First-principles data

Q: What does scalar-relativistic ωB97M-V give for an isolated system of one neutral iron atom and one neutral xenon atom (lowest electronic state found, relative to the separate atoms) (remark: not checked against measurements)?
A: The pair potential V(r) at r = 1.3 Å is 47.50 eV, the pair potential V(r) at r = 1.4 Å is 31.81 eV, the pair potential V(r) at r = 1.5 Å is 21.52 eV, the pair potential V(r) at r = 1.6 Å is 14.69 eV, the pair potential V(r) at r = 1.8 Å is 7.073 eV and the pair potential V(r) at r = 2 Å is 3.617 eV.

Q: What does scalar-relativistic MP2 give for an isolated pair of neutral B and Sb atoms (lowest electronic state found, relative to the separate atoms) (remark: not checked against measurements)?
A: The pair potential V(r) at r = 0.125 Å is 11575.7 eV, the pair potential V(r) at r = 0.15 Å is 8440.1 eV, the pair potential V(r) at r = 0.2 Å is 4966.6 eV, the pair potential V(r) at r = 0.25 Å is 3118.5 eV, the pair potential V(r) at r = 0.3 Å is 2050.4 eV and the pair potential V(r) at r = 0.35 Å is 1412.7 eV.